r2SCAN ΔSCF on r2SCAN+rVV10 geometries predicts that a surface Hf atom (bonded to 5 O, and to Cl of the adsorbate; 0.8 Å below the adsorbate-free surface's top heavy atom; Hf-O 1.93 to 2.33 Å, Hf-adsorbate Cl 2.77 Å; one of 2 alike) beside reacted BCl3 (split into BCl2 (on Hf and O) and Cl (on Hf)) on clean (001)-oriented monoclinic HfO$_{2}$ surface (coverage 0.95 per nm²) (remark: its lab check passed, but had no case like this; the surface is metastable, as it has a lower form; other products may be lower; less sure for a transition metal in a compound) has a XPS chemical shift of Hf 4f7/2 from the substrate component of 0.28 eV, an initial-state term of ΔE$_{B}$(Hf 4f7/2) relative to the substrate line of 0.13 eV and a relaxation contribution to the Hf 4f7/2 chemical shift with respect to the substrate peak of 0.15 eV.
PBEsol ΔSCF on r2SCAN+rVV10 geometries predicts that a Hf atom (in Cl3Hf; bonded to 3 Cl, and to O of the surface) of the adsorbed product of the step O-H* + HfCl4 → O-HfCl3* + HCl on dried amorphous SiO2, with strained, exposed Si and 1.4 free OH per nm² (coverage 0.69 per nm²) (remark: not checked against measurements; one small patch, and a learned potential made the glass; the surface is metastable, as it has a lower form; the product may have lower forms; less sure for a transition metal in a compound) has a ΔBE(Hf 4f7/2) vs. gas-phase HfCl$_{4}$ (reference Hf bonded to 4 Cl) of -0.94 eV.
HSE06 ΔSCF on r2SCAN+rVV10 geometries gives a Hf atom (in Cl3Hf; bonded to 3 Cl, and to 3 N of the surface) of the adsorbed product of the step N-H* + HfCl4 → N-HfCl3* + HCl on a-Si$_{3}$N$_{4}$ with 4.3 NH$_{2}$/nm² and 4.3 NH/nm² (coverage 0.86 per nm²) (remark: not checked against measurements; one small patch, and a learned potential made the glass; the surface is metastable, as it has a lower form; the product may have lower forms; less sure, as electrons probably drifted into a level that the hole pulls down; less sure for a transition metal in a compound) a ΔBE(Hf 4f7/2) vs. gas-phase HfCl$_{4}$ (reference Hf bonded to 4 Cl) of -3.44 eV.